Computed values

When MgCoNi3O8 (R-3m) is calculated with PBEsol, the lowest ω_opt(Γ) (< 0 if imaginary) is 171.7 1/cm.
When Co2CuAl4 (R-3m) is calculated with MACE-MPA-0 (machine-learned potential), the incompressibility is 142 GPa.
When Hf2ZrGeO8 (C2/m) is calculated with MS2, the electron effective mass m* is 0.62 m0.
We ran MS-B86bl on Fe2ZnSi (P4/mmm) and found that its N(E) within ~0.2 eV of E_F is 0.818 states/eV per atom, its average Fermi velocity is 2.894 10⁵ m/s, its spin polarisation in the vicinity of the Fermi level is -64.30 % and its maximum local spin moment is 0.683 μB.
We ran r²SCAN on In2Ga2PAs3 (Cmm2) (P1 order with 67% unlike pairs) and found that its computed energy band gap is 0.51 eV.
We ran r²SCAN on Sc4MoIr3 (I4/mmm) (remark: doubtful) and found that its V/N is 17.0 Å³/atom.
We ran r²SCAN on AgZnAlSe3 (Cm) (Cm order with 71% unlike pairs) and found that its V/N is 24.0 Å³/atom.
We ran PBEsol+D3(BJ) on C5H3I2N (Fmm2) and found that its electron effective mass m* is 0.76 m0.
Experiment gives unstrained Mn3Ge (D0_22, I4/mmm) a saturation moment per atom of 0.23 μB (298 K, composition Mn3.4Ge). When Mn3Ge (P63/mmc) (+2.4% uniaxial strain along [1-100]) is calculated with AM05, the total magnetic moment per atom is 1.09 μB per atom.
We ran vdW-DF-cx on CaSnS2 (P4/nmm) (started as P21/m) and found that its incompressibility is 58 GPa.
We ran WC on Rh7Sn3 (C2/m) (-1.5% uniaxial strain along [010]) and found that its N(E) within ~0.2 eV of E_F is 0.668 states/eV per atom.
When Co2InBi2 (P21/m) is calculated with PET-OMat-S (machine-learned potential), the lowest ω_opt(Γ) (< 0 if imaginary) is 46.54 1/cm.
When CsIF6 (R-3m) is calculated with r²SCAN (remark: doubtful), the harmonic mean of the directional hole effective masses is 5.010 m0.
We ran r2SCAN+D3(BJ) on NbSeSH (R3m) (-1.5% uniaxial strain along [11-20]) and found that its computed energy band gap is 1.64 eV.
When C2H4N2O2 (P21/c) is calculated with HLE17, the computed energy band gap is 4.24 eV.
We ran rVV10 on CH3N3O2Se (P-1) and found that its lowest ω_opt(Γ) (< 0 if imaginary) is 51.36 1/cm.
When In3Al4As6Sb (Imm2) is calculated with PBEsol, the electron effective mass m* is 0.05 m0.
We ran OFR2 on LaRuN2 (P3121) and found that its N(E) within ~0.4 eV of E_F is 0.619 states/eV per atom.
We ran rigid-ion Morse (force field) on ZnAl2O4 (Cmcm) and found that its lowest ω_opt(Γ) (< 0 if imaginary) is 91.81 1/cm.
When TaW2Ti4Cu2 (C2/m) is calculated with MACE-MPA-0 (machine-learned potential), the formation energy from the elements is 0.04 eV per atom.
When Pb3CdSe4 (I4/mmm) is calculated with WC, the formation energy from the elements is -0.57 eV per atom.
When GeSn11 (P31m) (+3% shear strain between [0001] and [1-100]) is calculated with GFN1-xTB (tight binding), the strain energy is 1.600 meV per atom and the shear stress component is 0.504 GPa.
When Co2Ni3Si10 (Immm) is calculated with PBEsol, the formation energy from the elements is -0.54 eV per atom.
We ran LDA on Co5Al4 (I4/mmm) (-4.5% biaxial strain in the (001) plane, other dimensions held) and found that its total magnetic moment per atom is 0.07 μB per atom.